{"formula": "Ca2Mg3Pd", "sg": "R-3m", "xc": "r2SCAN+rVV10", "density of states within about 0.4 eV of the Fermi level [states/eV per atom]": 0.580}
{"formula": "Ca2AlGeAs (010) surface", "sg": "P2_1/m", "case": "16.9 Å thick film", "xc": "PBEsol+D3(BJ)", "calculated smallest direct gap [eV]": 0.618}
{"formula": "V4InC2Sb", "sg": "P-6m2", "xc": "DFT-PBEsol", "bulk modulus [GPa]": 146}
{"formula": "Zr4NiZn3", "sg": "P4/mmm", "case": "copper on the zinc site (CuZn) (site 2 of 2), 1 out of 12", "xc": "DFT-r2SCAN", "density of states within about 0.4 eV of the Fermi level [states/eV per atom]": 0.768}
{"formula": "MgScZnIn", "sg": "F-43m", "xc": "PET-OMat-S (machine-learned potential)", "bulk modulus [GPa]": 56}
{"formula": "Mg2CdZn2S5", "sg": "I-4m2", "xc": "HSEsol", "calculated band gap [eV]": 3.24}
{"formula": "Nb3Ir", "sg": "Pm-3n", "case": "lithium on the iridium site (LiIr), 1 out of 8", "xc": "r2SCAN+SOC", "density of states within about 0.4 eV of the Fermi level [states/eV per atom]": 0.723}
{"formula": "Mg4Rh2SnGe (11-20) surface", "sg": "P-6m2", "case": "8.8 Å thick film", "xc": "DFT-HSE06", "work function [eV]": 4.16}